Calculated properties

1. ZrTa2B4 (space group Immm), (112) surface: RPBE (remark: on (112), O next to Ta, H to B, Ta and Zr) DFT-RPBE energy of side-by-side H2O dissociation products -1.76 eV
2. rock-salt hafnium(IV) carbide(100) surface (space group Fm-3m): RPBE (remark: on (100), O next to Hf, H to C) DFT-RPBE energy of side-by-side H2O dissociation products -0.68 eV
3. CrCoAs (space group P-62m), (11-21) surface: RPBE (remark: on the CoAs side of (11−21), next to Co and Cr) DFT-RPBE energy of side-by-side H2O dissociation products -1.65 eV
4. NiSi2 (space group Fm-3m), (111) surface: RPBE (remark: on (111), O next to Si, H to Ni and Si) DFT-RPBE energy of side-by-side H2O dissociation products -0.52 eV
5. Nb7B4C4(001) surface (space group Immm): RPBE (remark: on (001), O next to Nb, H to C) DFT-RPBE energy of side-by-side H2O dissociation products 0.13 eV
6. La2Ir3Al5 (space group Ibam), (010) surface: RPBE (remark: on (010), O next to Al and La, H to Ir) DFT-RPBE energy of side-by-side H2O dissociation products -1.78 eV
7. Hf2YN3(10-12) surface (space group P-3m1): RPBE (remark: on (10−12), O next to Y, H to N) DFT-RPBE energy of side-by-side H2O dissociation products -0.78 eV
8. Ti2MgN3(010) surface (space group Pnma): RPBE (remark: on (010), O next to Ti, H to N) DFT-RPBE energy of side-by-side H2O dissociation products -0.57 eV
9. HfZrRu2 (space group Fm-3m), (110) surface: RPBE (remark: on (110), next to Hf, Ru and Zr) DFT-RPBE energy of side-by-side H2O dissociation products -2.44 eV
10. Ta3HfC4(100) surface (space group Pm-3m): RPBE (remark: on the HfTaC2 side of (100), O next to Hf, H to C) DFT-RPBE energy of side-by-side H2O dissociation products -0.41 eV
11. Co4MnTi3(01-18) surface (space group R-3m): RPBE (remark: on (01−18), O next to Co, Mn and Ti, H to Co and Ti) DFT-RPBE energy of side-by-side H2O dissociation products -1.82 eV
12. Ni12Fe3Ge(114) surface (space group P4/mmm): RPBE (remark: on (114), next to Fe and Ni) DFT-RPBE energy of side-by-side H2O dissociation products -0.23 eV